Calculated properties

Task: estimate the r²SCAN result for Be₂NiO₃ in No. 131.
Answer: shear modulus 116 GPa and Young's modulus 297 GPa

Task: estimate the r²SCAN result for BeSi₅C₄N₂ in No. 115.
Answer: volume 9.6 Å³ per atom

Q: What does HSE06, on the structure from PBE0, of the electrons alone, at long wavelengths give for Lu₄HfO₈ in No. 36?
A: The refractive index in HSE06 is 1.830 and the birefringence in HSE06 is 0.037.

Task: estimate the r2SCAN+rVV10 result for Cd5Se4S in P3m1.
Answer: density 5.45 g/cm³, energy above competing phases 5 meV/atom and cohesive energy 2.79 eV/atom